Simulation summary

With RPBE//rev-vdW-DF2, we obtain for the reaction Si3H8* → SiH3SiH2SiH2* + H* on Si-terminated tetragonal MoSi2(112) precovered with 4.0 PF3 per nm² (1.24 nm² cell) (remark: the layer has a lower arrangement that the search missed; the surface itself rearranges; counts from the reactant's rearranged layer; the top may be too high, as its layer is in a higher form than the reactant's; the search may have missed a lower arrangement of the layer) an apparent activation energy relative to the gas-phase reactant of 0.76 eV and a change in transition-state energy from the clean surface, with both energies relative to the gas of 0.02 eV.

With HSE06-D3(BJ)//r2SCAN+rVV10, we obtain for the reaction O-H* + InEt3 → O-InEt2* + C2H6 (first ligand exchange) on rutile SnO2(110), hydroxylated with 4.7 terminal OH/nm² and 4.7 bridging OH/nm² (surface supercell of 1.29 nm²) (remark: r2SCAN+rVV10 missed its lab check on barriers; a lower path may exist; charge probably enters the slab's conduction band, so it's sensitive to the k-mesh and method; other bonds change too; sensitive to the slab's thickness) a surface reaction barrier from the adsorbed reactant, E_act of 0.30 eV and an overall energy barrier including desorption (largest rise from any state to a later one) of 0.30 eV.

With harmonic transition-state theory on rev-vdW-DF2, we obtain for the reaction HCO* → CH* + O* on Si-terminated ZrSi2(021) (axes c < a < b) (remark: this method missed its lab check on barriers; no saddle was found on the path) a log10 kf(200 °C) in s⁻¹ of 7.4, a log10 kf(300 °C) in s⁻¹ of 8.4, a log10 kf(400 °C) in s⁻¹ of 9.1 and a log10 of the backward rate constant in site⁻¹ s⁻¹ at 300 °C and unit coverages of -8.9.

With B3LYP-D4/C-PCM, we obtain for INT2 for Si–O cleavage by HF in the SiO2 cluster model SiF3-OSiH3 in aqueous solution (4 further explicit waters, etchant at 1 mol/L, associative path; at this point: adduct) a Si-O bond distance (bond to the leaving group) of 1.758 Å.

Calculations on the band of the symmetric Mo-F stretch of F bonded to Mo (one mode per cell) at the reacting site after the step MoF6 → MoF5* + F* on bare (-111) surface of monoclinic HfO2 (simulation cell of 1.3 nm²) with PBEsol (remark: such values missed their lab check in r2SCAN+rVV10; other bonds also changed, which the equation doesn't show; the product may have lower forms) yield a band position (harmonic approximation) of 691 cm-1.

Calculations on the removal of one surface atom as GeH(g) on Ge(111), with one H on each top Ge atom, after adsorbing 1.6 H per nm² (1.25 nm² cell) with r2SCAN+rVV10 (remark: not checked against measurements; a rebuilt layer, which a real surface needn't reach; an upper bound) yield an energy cost of removal at the easiest site found, with any ligands abstracted from the surface of 5.74 eV.

Calculations on diffusion of tantalum along the Σ3 (111)[1-10] symmetrical tilt grain boundary in body-centered cubic molybdenum with r2SCAN (remark: this method missed its lab check) yield an activation enthalpy of diffusion in the [1-10] direction, including any defect formation enthalpy of 2.33 eV, an activation enthalpy of diffusion in the [11-2] direction, including any defect formation enthalpy of 2.33 eV, an activation energy difference relative to bulk diffusion, along the easiest direction of -2.16 eV and an activation energy in the easiest direction minus the bulk value, plus the segregation energy of -2.13 eV.

Calculations on the band of the C-C stretch of CH bonded to two C and Ru (the 3rd highest in wavenumber of 4 such; one mode per cell) at the reacting site after the step RuCp2 → C10H9Ru* + H* (RuCp2 dissociates at a C-H bond of a ring) on clean Ru(0001) (simulation cell of 1.0 nm²) with rev-vdW-DF2 (remark: the product may have lower forms) yield a mean internuclear distance r of the bonds taking part in the stretch of 1.435 Å.

With r2SCAN, we obtain for a defect pair of a Be dopant on an Al site and a N vacancy in 2H-aluminum nitride (total magnetic moment 1 μB for q = +1 and 0 μB for q = 0) (remark: from an extrapolated curve; such barriers missed their lab check, and real ones can be far lower) a classical h⁺ capture barrier (CCD curve crossing, q_initial = 0) of 0.01 eV.

With HSE06 on r2SCAN geometries, we obtain for an O atom (bonded to 3 Ga; 3.16 Å from the defect) at an O vacancy holding one H (charge +1; as H on metal; the missing O was bonded to 1 In and 2 Ga; nearest metals Ga at 1.6 Å, In at 2.2 Å, Ga at 2.8 Å, In at 3.4 Å and Ga at 3.6 Å) in amorphous indium-gallium oxide (1:1 In:Ga) (remark: such values missed their lab check; a learned potential made the glass; includes a lasting rearrangement of the glass) a C_Q(¹⁷O) of 4.60 MHz.

With DD-r2SCAN, we obtain for a defect pair of a Si dopant on a B site and a Si dopant on a B site in c-boron arsenide (most favourable atomic arrangement for each defect charge) (remark: not checked against measurements) a relaxation volume ΔV_rel of the 0 charge state of 25.9 Å³, a lowest (most negative or least positive) strain derivative of the formation energy among defect orientations, (001) biaxial tension, q = 0 of -401 meV/%, a (dE_f/dε_∥)_max over orientations, (001) biaxial strain, tension positive, q = 0 of -281 meV/%, a rate of change of the formation energy with uniaxial-stress tensile strain along [110], q = 0, lowest value over orientations of -198 meV/% and a dE_f/dε for uniaxial stress ∥ [110] (ε > 0 in tension, q = 0, max. over orientations) of -78 meV/%.

With r2SCAN+rVV10 on rev-vdW-DF2 geometries, we obtain for an ordered monolayer of the thiol C18H38S (R-SH → RS* + ½ H2, R = octadecyl) on bare (100)-oriented TiC surface (molecules packed at 4.29 per nm², 2 to a cell) (remark: this kind of calculation missed its lab check; such changes were mostly too negative) a work function shift relative to the uncoated surface of -1.97 eV.

Calculations on Pd_6/1T-SnS2 (monolayer) (not reacted with the substrate) with HSE06+D3(BJ)//r2SCAN+rVV10 (remark: the same calculation in r2SCAN+rVV10 missed its lab check; a larger cell may hold a lower, longer shape; rests on an intact structure that is metastable against reacting with the surface; the flat form isn't level) yield an energy of the heaped or upright form relative to the flat-lying form of 1.09 eV.

Calculations on a Ga atom (bonded to 4 O; 3.13 Å from the defect) at an O vacancy (charge +2; the missing O was bonded to 2 In and 1 Ga; nearest metals In at 2.0 Å, Ga at 2.1 Å, In at 2.7 Å, Zn at 3.1 Å and Ga at 3.1 Å) in amorphous In-Ga-Zn oxide (In:Ga:Zn = 4:1:1) with r2SCAN (remark: such values missed their lab check; a learned potential made the glass) yield a gallium-71 quadrupolar coupling C_Q of 12.2 MHz and a quadrupolar asymmetry parameter ηQ of 0.78.

Calculations on an O atom (bonded to 2 Ga and 2 Zn; 3.16 Å from the defect) at an O vacancy holding one H (charge +1; as H on metal; the missing O was bonded to 1 In, 1 Ga and 2 Zn; nearest metals Zn at 1.9 Å, Zn at 2.0 Å, Ga at 2.4 Å, In at 2.4 Å and Zn at 2.9 Å) in non-crystalline In–Ga–Zn oxide with [In]:[Ga]:[Zn] = 1:3:6 with r2SCAN (remark: such values missed their lab check; a learned potential made the glass) yield a C_Q(¹⁷O) of 3.76 MHz and a quadrupolar asymmetry parameter ηQ of 0.54.

With r2SCAN with HSE06 band edges, we obtain for Cr at an interstitial site in monoclinic Al7BN8 (#8) (alloy with an ordered atomic arrangement) (remark: a lower state may be missing; less sure for a partly filled d or f shell; a charge may not be stable; the host's gap may be too narrow) an ε(-1/-2) − Ev of 4.51 eV, an Ec − ε(-1/-2) of 0.58 eV, an ε(-2/-3) − Ev of 4.52 eV and an Ec − ε(-2/-3) of 0.56 eV.